r2SCAN run on Ti6CSe2 in C2/m finished: magnetization M = 0.00 μ_B/atom
HSE06 run on Cu2InAlSe4 in I-4 finished: theoretical band-gap energy = 1.50 eV
r2SCAN run on monoclinic AlI3Cl6 in C2/c, no. 15 finished: formation energy from the elements = -0.85 eV/atom
HSE06 with spin-orbit coupling run on Si2Se in Cmcm finished: difference between the direct and fundamental band gaps (HSE06+SOC) = 0.00 eV, HSE06 energy gap without minus with spin-orbit interaction = 0.01 eV
r2SCAN run on La4SbTe7 in P-4m2 finished: ρ = 6.76 g/cm³, formation energy with respect to competing phases = 12 meV per atom, E_coh per atom = 4.44 eV/atom, density of states at the Fermi energy = 0.18 per eV per atom
r2SCAN run on tetragonal FeNi3Be2(103) surface in P4/mmm, no. 123 finished: adsorption energy of the undissociated H2O molecule with the r²SCAN meta-GGA = -0.55 eV
r2SCAN+rVV10 run on trigonal Ti3NiZn2(11-21) surface in P-3m1, no. 164 finished: work function Φ = 3.89 eV
PBE0 run on Ba4CaPdSi8B4O28 in Fmm2 finished: theoretical minimum direct energy gap = 5.07 eV, ρ = 3.83 g/cm³, formation energy with respect to competing phases = 7 meV per atom
r2SCAN run on half-Heusler TiPdSn in F-43m finished: magnetization M = 0.00 μ_B/atom
r2SCAN run on hexagonal CoRu3 in P6_3/mmc, no. 194 finished: bulk modulus K = 288 GPa
r2SCAN run on wurtzite CdS in P63mc finished: ρ = 4.72 g/cm³, formation energy with respect to competing phases = -416 meV per atom, E_coh per atom = 2.82 eV/atom; vs lab value: density 4.82 g/cm³ (greenockite, hexagonal), cohesive energy 538 kJ/mol (heats of formation)
r2SCAN run on orthorhombic NbNiAl in Amm2, no. 38 finished: formation energy from the elements = -0.47 eV/atom